Simulation summary

MoCu (R-3m) by MACE-MPA-0 (machine-learned potential) → average volume per atom 14.1 Å³/atom
MoSeS (P-3m1), -0.5% uniaxial strain along [11-20] by GFN1-xTB (tight binding) (remark: doubtful: it relaxed to a cell whose proportions differ from the given one's by over 8%) → average volume per atom 18.9 Å³/atom
TiZnLi2H8 (P-1, No. 2) by PET-OMat-S (machine-learned potential) (remark: doubtful: it relaxed to a cell whose proportions differ from the given one's by over 8%) → average volume per atom 9.6 Å³/atom
ordered Ge0.5Si0.5O2 (P21/c, No. 14) by rigid-ion Morse (force field) → average volume per atom 8.9 Å³/atom